Compound; Case; Method; Remark; Dissociation energy at 0 K [eV]
breakup of the free negative ion TaF3(OH)⁻ into TaF2(OH)⁻ and F fragments; -; ωB97M-V//ωB97X-D3(BJ); not checked against measurements; 6.80
gas-phase dissociation CHF2OCH3⁻ (in loosely held pieces) → CH3OCF2⁻ (rearranged) + H; parent molecule: difluoromethyl methyl ether; ωB97M-V//ωB97X-D3(BJ); "not checked against measurements; the ion is at best metastable"; 0.42
formation of the F⁺ fragment ion from gaseous PtF5⁺ by neutral loss of PtF4; -; ωB97M-V//ωB97X-D3(BJ); "not checked against measurements; far from the other functionals"; 5.44
gas-phase dissociation SbH2(NMe2)⁻ → SbH(NMe2) + H⁻; -; ωB97M-V//ωB97X-D3(BJ); "not checked against measurements; the ion is at best metastable"; 1.65
the gas-phase dissociation SnCl3I⁺ → SnCl3 + I⁺; -; ωB97M-V//ωB97X-D3(BJ); not checked against measurements; 2.82
breakup of the free negative ion TiCl2(NH2)⁻ into TiCl(NH2)⁻ and Cl fragments; -; ωB97M-V//ωB97X-D3(BJ); not checked against measurements; 5.22
formation of the F⁺ fragment ion from gaseous CF3CH2I⁺ by neutral loss of CH2ICF2; parent molecule: 1,1,1-trifluoro-2-iodoethane; ωB97M-V//ωB97X-D3(BJ); not checked against measurements; 12.90
gas-phase dissociation TMCTS⁺ → C3H13O4Si4 (SMILES C[SiH]1O[SiH]O[SiH](C)O[SiH](C)O1) + CH3⁺; parent molecule: 2,4,6,8-tetramethylcyclotetrasiloxane; ωB97M-V//ωB97X-D3(BJ); not checked against measurements; 4.50